Calculated properties

[HSE06] Na2B5C2N3 (C2221): calculated bandgap energy = 1.9 eV
[r²SCAN+rVV10] TlY(C2O4)2·4H2O (I41/a): calculated bandgap energy = 3.0 eV
[G0W0 with spin-orbit coupling] Zn2InSbTe2 (Imm2): calculated bandgap energy = 1.3 eV
[r²SCAN+rVV10] Li2MgGa4Se8 (P-4): calculated bandgap energy = 2.1 eV
[HSE06] Ba4Hf2C2O7 (P4/nmm): calculated bandgap energy = 4.3 eV
[r2SCAN] Hf4Sn2C3 (hafnium tin carbide) (P-3m1): calculated bandgap energy = 0.0 eV
[r2SCAN] La2PtO4 (lanthanum platinum oxide) (I4/mmm): calculated bandgap energy = 0.0 eV
[r2SCAN] RaRhAl4 intermetallic (Pmma): calculated bandgap energy = 0.0 eV
[HSE06] BiSb3S6 (P21/m): calculated bandgap energy = 1.8 eV
[DD-r²SCANH with spin-orbit coupling] SrNb3F9 (strontium niobium fluoride) (P-1): calculated bandgap energy = 3.3 eV
[HSE06] Rb2MgSnO4 (rubidium magnesium tin oxide) (I-4): calculated bandgap energy = 4.4 eV
[DD-r²SCANH with spin-orbit coupling] YGaS3 (yttrium gallium sulfide) (Ama2): calculated bandgap energy = 3.5 eV
[r²SCANh] PdSb32O47 (P1): calculated bandgap energy = 2.4 eV
[r2SCAN] Sc14Hf3Zn31 intermetallic (P3m1): calculated bandgap energy = 0.0 eV
[HSE06] Bi2O3 (bismuth oxide) (R3): calculated bandgap energy = 3.2 eV; vs experimental value: Bi2O3 (phase not stated): band gap = 2.8 eV (n-type electrode)
[r2SCAN] Ta3VC4 (tantalum vanadium carbide) (R-3m): calculated bandgap energy = 0.0 eV
[HSE06] Li2MoO4 (Fd-3m): calculated bandgap energy = 5.5 eV
[r²SCAN+rVV10] ZnTcO3F3 (Pmn21): calculated bandgap energy = 2.8 eV
[TASK] Bi2Hf31Ti11O88 (bismuth hafnium titanium oxide) (P1): calculated bandgap energy = 1.1 eV
[r²SCAN+rVV10] Li4Zn2GaAsS8 (C2): calculated bandgap energy = 1.8 eV
[HSE06] CsBe2ScAl6V2O18 (R-3m): calculated bandgap energy = 4.4 eV
[HSEsol] KTaO2 (potassium tantalum oxide) (P63/mmc): calculated bandgap energy = 2.0 eV
[r2SCAN] FeB-type HfSi (Pnma): calculated bandgap energy = 0.0 eV
[HSE06] La2BiInO7 (lanthanum bismuth indium oxide) (P4122): calculated bandgap energy = 1.8 eV